Simulation summary

1. OH-terminated Si(111), recoil ejection of Si from the surface, kick along the outward normal to the Si atom, which has 4 Si-Si bonds to the surface and lies 2.92 Å below the highest atom, 1.15 nm² cell at 0 K, one trajectory after a recoil of 13.62 eV: r²SCAN molecular dynamics magnetization integrated over the atomic spheres of the Si at 52.84 fs 0.25 μB, magnetization integrated over the atomic spheres of the Si at 64.84 fs 0.42 μB, magnetization integrated over the atomic spheres of the Si at 79.84 fs 0.48 μB, magnetization integrated over the atomic spheres of the Si at 97.84 fs 0.53 μB, magnetization integrated over the atomic spheres of the Si at 120.34 fs 0.56 μB